{"formula": "NiCuAl3", "sg": "P3m1", "case": "(11-20) surface, 4.1 Å film", "xc": "DFT (PBEsol)", "mean nearest-neighbour (NN) spacing [Å]": 2.424, "geometric slab thickness excluding atomic radii [Å]": 2.220, "smallest interatomic separation [Å]": 2.407}
{"formula": "InAlNSb", "sg": "P3m1", "case": "(11-20) surface, 3.9 Å film", "xc": "DFT (PBEsol)", "mean nearest-neighbour (NN) spacing [Å]": 2.065, "geometric slab thickness excluding atomic radii [Å]": 3.288, "smallest interatomic separation [Å]": 1.787}